C6 Cl4 O2 in P2$_{1}$/c, No. 14 (at 4.5 GPa) was studied in HSE06+D3(BJ), where its calculated E$_{g}$ equals 1.99 eV. Within DFT-HSE06, C2 Mo3 in P4/mbm, No. 127 (on the lattice of Mo3B2) is found to have a calculated E$_{g}$ of 0.00 eV. When unstrained C2 Mo3 (phase not stated) is measured, the band gap is 0 eV (metallic, no gap). C$_{5}$H$_{10}$N$_{2}$O$_{7}$P$_{2}$ in P$\bar{1}$, No. 2 (at 6 GPa) was studied in rVV10, where its calculated E$_{g}$ equals 4.55 eV. Within v2-sregTM, Au3 Sr1 in R$\bar{3}$m, No. 166 is found to have a calculated E$_{g}$ of 0.00 eV. Within RS-DDH, At2 Sn1 in P6$_{3}$mc, No. 186 is found to have a calculated E$_{g}$ of 1.56 eV. Within WC, Ta3MoN2 in P3m1 (+3% biaxial strain in the (0001) plane) is found to have a calculated E$_{g}$ of 0.00 eV. Br6 Mg1 Sb1 Tl1 in P312, No. 149 was studied in DFT-HSE06, where its calculated E$_{g}$ equals 3.40 eV. Within HISS, Ga1 Pt2 Pu2 in P4/mbm, No. 127 (remark: not the ground state) is found to have a calculated E$_{g}$ of 0.00 eV. La1 O7 Si2 Y1 in C2, No. 5 (C2 order with 100% unlike pairs) was studied in DFT-HSE06, where its calculated E$_{g}$ equals 6.49 eV. C2 Cu1 Ga1 Mn4 in P$\bar{6}$m2, No. 187 was studied in DFT-r2SCAN, where its calculated E$_{g}$ equals 0.00 eV. Within DFT-HSE06, KTl2TaSe4 in I-42m (on the lattice of RbTl2TaSe4) is found to have a calculated E$_{g}$ of 2.84 eV. Within HISS, Nb1 Ni1 Si3 in Cmmm, No. 65 (-1.6% uniaxial strain along [001]) is found to have a calculated E$_{g}$ of 0.00 eV. bronze-phase TiO$_{2}$ (+1% uniaxial strain along [100]) was studied in DFT-PBEsol, where its calculated E$_{g}$ equals 2.79 eV. Experimentally, TiO2 (TiO2 (B), C2/m) has a band gap of 3.0 eV (n-type). Within M08-SO, pyrochlore Bi2Sn2O7 in Fd-3m (+2% uniaxial strain along [110], other dimensions held) is found to have a calculated E$_{g}$ of 6.19 eV. As measured, unstrained Bi2Sn2O7 (phase not stated) has an optical gap of 2.75 eV (Tauc plot, hydrothermal powder, UV-vis diffuse reflectance). Within DFT-HSE06, CuMoO$_{4}$-III in P$\bar{1}$, No. 2 (+2% biaxial strain in the (001) plane) is found to have a calculated E$_{g}$ of 2.68 eV. Within DFT-PBEsol, Ag1 Nb5 in Cmmm, No. 65 (+1.6% uniaxial strain along [001], other dimensions held) is found to have a calculated E$_{g}$ of 0.00 eV. Within rSCAN, As2 O6 Pd1 Sr1 in R3m, No. 160 is found to have a calculated E$_{g}$ of 1.13 eV. A sheet of ZrSnTeS3 was studied in DFT-PBEsol, where its calculated E$_{g}$ equals 0.00 eV. Within r2SCAN+rVV10, C$_{8}$H$_{20}$Cu$_{2}$I$_{2}$N$_{4}$S$_{4}$ in P$\bar{1}$, No. 2 is found to have a calculated E$_{g}$ of 2.17 eV. Within v2-sregTM, Cu1 In2 Pd2 in P$\bar{3}$m1, No. 164 is found to have a calculated E$_{g}$ of 0.00 eV. Ge1 Po1 Te1 in P2$_{1}$/m, No. 11 was studied in DFT-HSE06, where its calculated E$_{g}$ equals 0.00 eV. Within DFT-HSE06, Y4SeO2 in R-3m (+1% biaxial strain in the (11-20) plane) is found to have a calculated E$_{g}$ of 0.00 eV. Mg3PdAu5Zn3 in Imm2 (+1% uniaxial strain along [100]) was studied in DFT-HSE06, where its calculated E$_{g}$ equals 0.00 eV. Ca1 O6 V2 in C2/m, No. 12 (-1.5% uniaxial strain along [010]) was studied in DFT (LDA), where its calculated E$_{g}$ equals 2.78 eV.